First-principles data

DFT (r2SCAN) predicts that Cs2TeO3 in P-3 has a K0 of 21 GPa.
r2SCAN+rVV10 predicts that the (100) Sb2Se2S surface in Pnma has a γ_surf of 0.20 J/m2.
DFT (PBEsol) predicts that PbNb2O6 in Pbcn has a formation energy of -2.42 eV atom⁻¹.
DFT (r2SCAN) predicts that the (100) K7NaNb8O16F16 surface in P1 has a γ_surf of 0.20 J/m2.
r2SCAN+rVV10 predicts that YSbCl6 in R-3 has a formation energy of -1.83 eV atom⁻¹.
Boltzmann equation in PET-MAD, on a structure that the potential relaxed and DFT didn't predicts that KBaSnNbO6 in F-43m (temperature: 300) has a Tr(κL)/3 at 300 K (BTE, ML interatomic potential) of 10.09 W/m-K, a maximum directional lattice thermal conductivity κ_lat at T = 300 K (BTE with MLIP force constants) of 10.09 W/m-K, a lowest directional lattice thermal conductivity at 300 K from the Boltzmann transport equation with a machine-learning interatomic potential of 10.09 W/m-K, a ratio of κL along the most conductive direction to that along the least conductive at 300 K (Boltzmann transport, ML interatomic potential) of 1.00, a Tr(κL)/3 of the isotope-pure crystal at 300 K from the phonon Boltzmann equation with an ML interatomic potential of 10.23 W/m-K and a phonon ⟨Γ/ω⟩ at 300 K (MLIP, BTE) of 1.40 %.
r2SCAN+rVV10 gives the (112) surface of PbAs2Te4 in C2/m a γ_surf of 0.29 J/m2.
Boltzmann equation in r2SCAN, with Zn's mass set to 24.3 gives Mg3ZnO4 in Pm-3m (temperature: 300, mass of: Zn, mass: 24.3) a relative coherence contribution to the lattice thermal conductivity at 300 K (BTE, r2SCAN, one element's mass changed) of 2.42 %, a r2SCAN BTE 4ph share of heat-carrying phonon scattering at T = 300 K with mass substitution on one element of 10.3 %, a mean free path above which phonons carry half of the heat at 300 K (Boltzmann transport equation, r²SCAN, altered mass for one element) of 63.0 nm, a κph,a (300 K, r2SCAN BTE, modified mass for one atomic species) of 39.69 W/m-K, a b-axis lattice thermal conductivity at 300 K (BTE, r2SCAN) with the atomic mass of one element changed of 39.69 W/m-K and a κL along c at 300 K (r2SCAN BTE, mass of one atomic species changed) of 39.69 W/m-K.